First-principles data

At the RPBE//rev-vdW-DF2 level, atomic Cl adsorbed on Si-terminated PtSi(011) (axes b < a < c) precovered with 10.1 Si per nm² (simulation cell of 1.58 nm² in the surface plane) (remark: the same calculation in rev-vdW-DF2 missed its lab check on clean surfaces) shows an Ead (negative = bound) of -3.42 eV and a ΔE_ads relative to the clean surface (positive = weaker adsorption) of 0.06 eV.
At the HSE06-D3//r2SCAN+rVV10 level, RuCp2 adsorbed on bare amorphous HfO2 (molecular adsorption, coverage 0.84 nm⁻²) (remark: not checked against measurements; one small patch, and a learned potential made the glass) shows an energy of adsorption, negative when adsorption is favorable of -1.27 eV.
According to rev-vdW-DF2, CH3CH2OH on clean Re(0001) (molecular adsorption, coverage 0.95 nm⁻²) (remark: the same calculation in r2SCAN+rVV10 missed its lab check) has an energy of adsorption, negative when adsorption is favorable of -0.82 eV.
According to RPBE-D3//r2SCAN+rVV10, CF₂ on fluorine-treated MgO(111), bridging F density 13.1 nm⁻² (molecular adsorption, coverage 1.09 nm⁻²) (remark: not checked against measurements) has an energy of adsorption, negative when adsorption is favorable of -0.12 eV.
At the RPBE-D3//r2SCAN+rVV10 level, Hf(NEtMe)4 adsorbed on Ge(100)-(2×1), with one Cl on each dimer atom (coverage 0.39 per nm², intact) (remark: not checked against measurements; the gap nearly closes, so it's sensitive to the cell and method; at best metastable, as a reacted form is lower in r2SCAN+rVV10) shows an energy of adsorption, negative when adsorption is favorable of -0.68 eV.
At the r2SCAN+rVV10//rev-vdW-DF2 level, CH3 adsorbed on Si-terminated tetragonal MoSi2(112) precovered with 6.5 CH3 per nm² (simulation cell of 1.24 nm² in the surface plane) (remark: the same calculation in rev-vdW-DF2 missed its lab check on clean surfaces; the surface itself rearranges; the layer rearranges into a higher form than its reference, and a lower one may exist; the layer has a lower arrangement that the search missed; may include a further rebuilding of the surface) shows an Ead (negative = bound) of -1.22 eV and a ΔE_ads relative to the clean surface (positive = weaker adsorption) of 1.58 eV.
At the RPBE//rev-vdW-DF2 level, CF3CHO adsorbed on Rh(100) (remark: the same calculation in rev-vdW-DF2 missed its lab check) shows an Ead (negative = bound) of -0.41 eV and a formation energy (gas-phase reference states: H₂O, CH₄, HF, H₂) of 4.91 eV.
At the RPBE-D3//r2SCAN+rVV10 level, HCOOH on the OH/H-terminated Si₀.₅Ge₀.₅(100) surface (OH on each dimer's Si, H on its Ge, on alternate sides of the row) (molecular adsorption, coverage 0.82 nm⁻²) (remark: not checked against measurements; one random arrangement of the alloy) shows an energy of adsorption, negative when adsorption is favorable of -0.68 eV.